{"formula": "rhombohedral CuGeO₃", "sg": "R3̄, #148", "xc": "r2SCAN shifted to the HSE06 gap", "long-wavelength index of refraction": 1.64, "ε_inf": 2.69, "refractive index at a wavelength of 589 nm": 1.67, "long-wavelength refractive-index anisotropy": 0.062, "Δn(589 nm)": 0.072, "constringence": 26, "experimental value": "CuGeO3 (Pmma): electronic permittivity 3 (along y, axis labelled y in source)"}
{"formula": "orthorhombic RuSc₃", "sg": "Cmcm, #63", "xc": "r²SCAN", "intensity reflection coefficient at 450 nm [%]": 52, "intensity reflection coefficient at 550 nm [%]": 51, "intensity reflection coefficient at 633 nm [%]": 54, "intensity reflection coefficient at 650 nm [%]": 55}